DFT results

compound, symmetry, case, method, remark, result
Rh2Ti, Cmmm, -, optB88-vdW, -, N(E) within ~0.2 eV of EF 0.715 states/eV per atom
Ir, I4/mmm, -, HSE06, -, N(E) within ~0.2 eV of EF 0.686 states/eV per atom; average vF 10.34 10⁵ m/s
Lu2AsBi, R-3m, -, OFR2, -, N(E) within ~0.2 eV of EF 0.157 states/eV per atom; average vF 6.937 10⁵ m/s
KRbO6, C2/m, -, vdW-DF3-opt2, -, N(E) within ~0.2 eV of EF 1.510 states/eV per atom
Sn8AuAg, C222, +2% biaxial strain in the (100) plane, vdW-DF-cx, doubtful, N(E) within ~0.2 eV of EF 0.456 states/eV per atom; E_strained − E_unstrained 5.997 meV atom⁻¹
TiMoNbIr, F-43m, on the lattice of TiTaNbIr, r2SCAN, -, N(E) within ~0.2 eV of EF 0.601 states/eV per atom; average vF 2.801 10⁵ m/s; intraband plasma frequency ωp (isotropic average) 3.268 eV; direction-averaged ρλ 18.69 10⁻¹⁶ Ω m²
SnCu3, P6_3/mmc, -1.5% biaxial strain in the (11-20) plane, r2SCAN, -, N(E) within ~0.2 eV of EF 0.272 states/eV per atom; half-trace of the in-plane stress tensor (compression negative) -2.452 GPa
SnMoHf, I4/mmm, -, PBEsol, -, N(E) within ~0.2 eV of EF 0.724 states/eV per atom
1T-TiS2, -, +1% uniaxial strain along [11-20], vdW-DF3-opt1, -, "N(E) within ~0.2 eV of EF 0.185 states/eV per atom; average vF 2.982 10⁵ m/s; E_strained − E_unstrained 0.735 meV atom⁻¹; σ (uniaxial, tension positive) 1.311 GPa"
Hg4SnSe4Te, I-4m2, -, LDA, -, N(E) within ~0.2 eV of EF 0.204 states/eV per atom
La2B3C, Imm2, -, PBEsol, -, N(E) within ~0.2 eV of EF 0.378 states/eV per atom
AgGaSSe, C2/m, on the lattice of InGaSSe, r2SCAN+rVV10, -, N(E) within ~0.2 eV of EF 0.471 states/eV per atom
Au3Zr2Mg, P4/mmm, on the lattice of MgTi2Au3, r2SCAN+rVV10, -, N(E) within ~0.2 eV of EF 0.636 states/eV per atom
Ba2AgGa, R3m, -, HSE06, -, N(E) within ~0.2 eV of EF 0.500 states/eV per atom
SnPbGe2, Pmc21, +0.8% biaxial strain in the (001) plane, HSE06, -, N(E) within ~0.2 eV of EF 0.039 states/eV per atom; E_strained − E_unstrained 1.306 meV atom⁻¹; half-trace of the in-plane stress tensor (compression negative) 0.895 GPa
L12 Pt3Hf, -, -, rSCAN, -, N(E) within ~0.2 eV of EF 0.064 states/eV per atom
black P, Cmce, -, LDA, -, N(E) within ~0.2 eV of EF 0.051 states/eV per atom
SnSTe, C2/m, +0.8% biaxial strain in the (100) plane, r2SCAN, -, N(E) within ~0.2 eV of EF 0.153 states/eV per atom
Al3LaMg4, P4/mmm, -, r2SCAN, -, N(E) within ~0.2 eV of EF 0.362 states/eV per atom
AgNb8, I4/mmm, +1% biaxial strain in the (001) plane, r2SCAN+SOC, -, N(E) within ~0.2 eV of EF 0.945 states/eV per atom
Sn2NiZnY, I-4m2, -, r2SCAN, -, N(E) within ~0.2 eV of EF 0.232 states/eV per atom
InCu4Dy, F-43m, -, PBEsol+SOC, -, N(E) within ~0.2 eV of EF 1.315 states/eV per atom
PdCoAs, F-43m, on the lattice of RuPdAs, r2SCAN, "doubtful: the cells may be in different spin or electronic states, so their differences needn't come from the stated change", N(E) within ~0.2 eV of EF 0.689 states/eV per atom; average vF 5.285 10⁵ m/s
YCd2Si2, I4/mmm, -, PBEsol, -, N(E) within ~0.2 eV of EF 0.278 states/eV per atom; intraband plasma frequency ωp (isotropic average) 5.509 eV; free-carrier plasma energy in the ab plane 5.026 eV; intraband plasma frequency ωp (E ∥ c) 6.366 eV; direction-averaged ρλ 14.45 10⁻¹⁶ Ω m²; ρ0λ within the basal plane 16.65 10⁻¹⁶ Ω m²
AgNiP, I4/mmm, -, WC, -, N(E) within ~0.2 eV of EF 0.642 states/eV per atom
orthorhombic NiGe, Pnma, -, r2SCAN+SOC, -, N(E) within ~0.2 eV of EF 0.298 states/eV per atom
Al2Ni3Ta, P4/mmm, -, PBEsol, -, N(E) within ~0.2 eV of EF 0.668 states/eV per atom; intraband plasma frequency ωp (isotropic average) 6.346 eV; free-carrier plasma energy in the ab plane 6.947 eV; intraband plasma frequency ωp (E ∥ c) 4.928 eV; direction-averaged ρλ 6.855 10⁻¹⁶ Ω m²; ρ0λ within the basal plane 5.674 10⁻¹⁶ Ω m²
Mo3Nb2Ti, Cmm2, +2.4% biaxial strain in the (100) plane, TPSS, -, N(E) within ~0.2 eV of EF 1.079 states/eV per atom
Sn4Ni2Pd, R-3m, at 4 GPa, HSE06, -, N(E) within ~0.2 eV of EF 0.259 states/eV per atom
PdSc3O, I4/mcm, -, LDA (VWN), -, N(E) within ~0.2 eV of EF 0.934 states/eV per atom
Hf3In, Pm-3n, on the lattice of Ta3In, LDA, -, N(E) within ~0.2 eV of EF 0.856 states/eV per atom
Cu2PtMg, P4/mmm, -, LDA, -, N(E) within ~0.2 eV of EF 0.201 states/eV per atom; average vF 8.704 10⁵ m/s